formula & case & theory & remark & ΔEB(Zr 3d) relative to the mean defect-free o-Hf0.5Zr0.5O2 line [eV] \\
\hline
orthorhombic Hf0.5Zr0.5O2(100) on amorphous SiO2 & Zr atom (bonded to 7 O at 1.99 to 2.62 Å; 3.3 Å from the defect's centre; 1.5 Å into the orthorhombic Hf0.5Zr0.5O2 from the interface) at an O vacancy with added N (charge +5; 1.0 Å into the amorphous SiO2 from the interface) in a stack & HSE06 ΔSCF & atoms' shifts narrowly missed their lab check; one small model of the interface; the alloy is an ordered stand-in; includes a wider rearrangement of the stack; atoms move off their sites; the passivant doesn't stay bonded at the defect & 1.52 \\